## P-6m2 WC(10-10) on Fm-3m NbN(100)
r2SCAN+rVV10 results
work of interfacial separation: 3.74 J m⁻²
minimum interfacial distance: 2.01 Å
ΔΦ (WC relative to NbN): 2.47 eV

## film of cubic ZnS(110) on HfSe3(001)
r2SCAN+rVV10 results
work of interfacial separation: 0.33 J m⁻²
minimum interfacial distance: 3.07 Å
dipole potential step across the interface: 0.73 eV

## CuAl2-type Mo2B(101)–CuPd(110) interface
r2SCAN+rVV10 results
work of separation (WoS): 4.18 J m⁻²
work of adhesion (capped at twice the metal surface energy): 3.90 J m⁻²
contact angle θ: 0 deg
interlayer distance at the interface: 1.87 Å

## film of Pd20Te7(01-12) on tetragonal BaTiO3(100)
r2SCAN+rVV10 results
remark: this method failed a lab check: work of separation
work of interfacial separation: 0.99 J m⁻²